Calculated properties

r2SCAN meta-GGA gives Sc4Ir2CuZn [R-3m] a reflectivity at 450 nm of 36 %, a reflectivity at 550 nm of 35 %, a reflectivity at 633 nm of 43 % and a reflectivity at 650 nm of 44 %.
r2SCAN meta-GGA gives L21 YCu2In a reflectivity at 450 nm of 43 %, a reflectivity at 550 nm of 54 %, a reflectivity at 633 nm of 48 % and a reflectivity at 650 nm of 47 %.
r2SCAN meta-GGA gives CaYCu2 [P4/mmm] a reflectivity at 450 nm of 33 %, a reflectivity at 550 nm of 43 %, a reflectivity at 633 nm of 51 % and a reflectivity at 650 nm of 55 %.
r2SCAN meta-GGA gives NbRh4Pt4 [I4/mmm] a reflectivity at 450 nm of 69 %, a reflectivity at 550 nm of 68 %, a reflectivity at 633 nm of 67 % and a reflectivity at 650 nm of 67 %.